Simulation summary

We ran HSE06 ΔSCF on r2SCAN+rVV10 geometries on a surface Al atom (bonded to 3 O, and to C of the adsorbate; 0.3 Å above the adsorbate-free surface's top heavy atom) beside intact adsorbed thiophene on clean α-Al2O3(0001) surface (θ = 0.73 nm⁻²) (remark: its lab check passed, but had no case like this) and found that its Al 2p3/2 binding energy shift relative to the substrate peak is -0.13 eV.